When Pd6AgAu [P4/mmm, No. 123] is calculated with r2SCAN, the bare plasma frequency ω_pl is 5.70 eV, the root-mean-square Fermi velocity is 4.36 ×10⁵ m/s, the product of resistivity and mean free path is 8.38 ×10⁻¹⁶ Ω m², the plasma frequency along the direction where it is lowest is 5.49 eV, the maximum plasma energy ħω_p is 5.80 eV and the resistivity × MFP along the best axis is 8.27 ×10⁻¹⁶ Ω m².
We ran r2SCAN on SrYNi2Si4 [Amm2, No. 38] and found that its bare plasma frequency ω_pl is 4.73 eV, its root-mean-square Fermi velocity is 6.51 ×10⁵ m/s, its product of resistivity and mean free path is 14.5 ×10⁻¹⁶ Ω m², its plasma frequency along the direction where it is lowest is 3.37 eV, its maximum plasma energy ħω_p is 5.64 eV and its resistivity × MFP along the best axis is 10.1 ×10⁻¹⁶ Ω m².
We ran r2SCAN on NiRu3P8 [P2/m, No. 10] and found that its bare plasma frequency ω_pl is 2.49 eV, its root-mean-square Fermi velocity is 3.24 ×10⁵ m/s, its product of resistivity and mean free path is 31.0 ×10⁻¹⁶ Ω m², its plasma frequency along the direction where it is lowest is 1.44 eV, its maximum plasma energy ħω_p is 3.24 eV and its resistivity × MFP along the best axis is 23.2 ×10⁻¹⁶ Ω m².
We ran r2SCAN on Sr10Nb5O14N5 [C2/m, No. 12] and found that its bare plasma frequency ω_pl is 1.78 eV, its root-mean-square Fermi velocity is 5.60 ×10⁵ m/s, its product of resistivity and mean free path is 91.9 ×10⁻¹⁶ Ω m², its plasma frequency along the direction where it is lowest is 0.03 eV, its maximum plasma energy ħω_p is 2.71 eV and its resistivity × MFP along the best axis is 43.1 ×10⁻¹⁶ Ω m².